Computed values

Within GFN1-xTB (tight binding), CaTi2O4 (Cmcm) is found to have a near-Fermi-level density of states (DOS, window half-width ≈ 0.4 eV) of 0.852 states/eV per atom.
Within GGA-PBEsol, CuCo4 (R-3m, rhombohedral) is found to have a near-Fermi-level density of states (DOS, window half-width ≈ 0.2 eV) of 0.914 states/eV per atom, a spin polarization near E_F of -64.61 %, a Voigt–Reuss–Hill shear modulus of 103.6 GPa, a Hill Young's modulus E_H of 269.1 GPa, a second-order elastic constant C11 of 408.7 GPa and a second-order elastic constant C12 of 160.9 GPa.
The (11-20) surface of BaLa2Co (R3m) (4.1 Å film) was studied in HSE06 hybrid DFT, where its theoretical VBM–CBM gap equals 0.00 eV.
Within DFT-LDA, In2VO5 (Cmcm) is found to have a net magnetic moment μ of 0.12 μB per atom.
Within rVV10, neutral interstitial tellurium in Sn3Te4 (R-3m, rhombohedral) (28-atom supercell, Sn-rich conditions) (remark: doubtful) is found to have a ΔE_f of 0.88 eV.
Within GGA-PBEsol, the (001) surface of HfTa4C5 (I4/m) (4.5 Å film) is found to have an E_surf of 2.05 J m-2.
Within HSE06 hybrid DFT, the (001) surface of Zr2InN (Cmcm) (9.2 Å film) is found to have a theoretical VBM–CBM gap of 0.00 eV.
Within DFT-LDA, the (100) facet of GaIn4NAs4 (I-4, tetragonal) (18.2 Å thick film) (remark: doubtful: it includes the strain energy of another functional's geometry) is found to have an E_surf of 1.00 J m-2.
Within GAM, the (001) surface of Y2Zr2N3 (C2/m) (16.6 Å film) (remark: doubtful: it includes the strain energy of another functional's geometry) is found to have an E_surf of 1.68 J m-2.
Within HSE06 hybrid DFT, a neutral hydrogen-site vacancy (3-fold site) in CsPH (P1, triclinic) (36-atom supercell, elemental reference states) is found to have a ΔE_f of 0.66 eV.
Within r2SCAN+rVV10, a neutral lithium-site vacancy in LiF2H (P63/mmc, hexagonal) (32-atom supercell, elemental reference states) (remark: doubtful: it includes the strain energy of another functional's geometry) is found to have a ΔE_f of 7.99 eV.
A neutral niobium-site vacancy (site 2 of 4) in InNb15 (Pm-3m, cubic) (supercell of 32 atoms) was studied in SOGGA, where its near-Fermi-level density of states (DOS, window half-width ≈ 0.4 eV) equals 1.118 states/eV per atom.
Within optPBE-vdW, a neutral Sr vacancy (site 2 of 2) in Sr2Au3Ag (Cm) (24-atom cell) is found to have a near-Fermi-level density of states (DOS, window half-width ≈ 0.4 eV) of 0.298 states/eV per atom.
Neutral antisite niobium on the cobalt sublattice (site 1 of 2) in Co6NbTi (P-6m2, hexagonal) (supercell of 24 atoms) was studied in r2SCAN meta-GGA (remark: doubtful: the average over energy may be far from the value at the Fermi level itself, and can even change the other way), where its near-Fermi-level density of states (DOS, window half-width ≈ 0.4 eV) equals 0.929 states/eV per atom.
Within GGA-PBEsol, a neutral sulfur-site vacancy (site 4 of 4) in ZnSn2PbS4 (Cm, monoclinic) (32-atom supercell, elemental reference states) is found to have a ΔE_f of 2.02 eV.
Within DFT-LDA, a sheet of Sn3TeSe8 (R-3m) (1 layer) is found to have an IP of 5.82 eV.
Within r2SCAN+SOC, Mo6W3NbTa2 (Immm, orthorhombic) is found to have a theoretical VBM–CBM gap of 0.00 eV.
A neutral Hf-on-Ca antisite in Ca2HfPt7P3 (I-4m2) (26-atom cell) was studied in r2SCAN meta-GGA, where its near-Fermi-level density of states (DOS, window half-width ≈ 0.4 eV) equals 0.358 states/eV per atom.
Within r2SCAN+rVV10, an atomically thin sheet of InSiS3 (C2/m, monoclinic) (1 ML) is found to have a m_e* of 0.52 m_0.
Within r2SCAN meta-GGA, the (110) facet of Pt2Nb (Immm, orthorhombic) (9.1 Å thick film) is found to have an E_surf of 1.98 J m-2.
TiCrAgS4 (P2/m, monoclinic) was studied in DFT-LDA, where its theoretical E_gap (HOMO-LUMO) equals 0.000 eV.
Ga6As5Sb (P3m1, trigonal) was studied in r2SCAN meta-GGA, where its theoretical E_gap (HOMO-LUMO) equals 0.034 eV.
An iridium-on-platinum substitution (11-fold site) in SnPt5P (P4/mmm, tetragonal) (1 out of 20) was studied in r2SCAN meta-GGA, where its length of lattice vector a equals 3.957 Å, its lattice parameter c equals 7.077 Å, its mean dopant–neighbour distance over the 2 closest atoms equals 2.353 Å and its lattice volume change on a per-atom basis equals -0.383 %.
A neutral sulfur-site vacancy (site 2 of 4) in InNb6S8 (P3, trigonal) (supercell of 30 atoms) was studied in r2SCAN+SOC, where its near-Fermi-level density of states (DOS, window half-width ≈ 0.4 eV) equals 0.337 states/eV per atom.